crystal	space group	method	result
C11H15N5O3S	#4	r2SCAN+rVV10	energy above the convex hull 221 meV/atom; energy of cohesion 4.66 eV/atom; D_calc 1.61 g/cc
CrYOTe2	#12	r²SCAN	total spin magnetic moment with spin-orbit coupling 3.12 μB per formula unit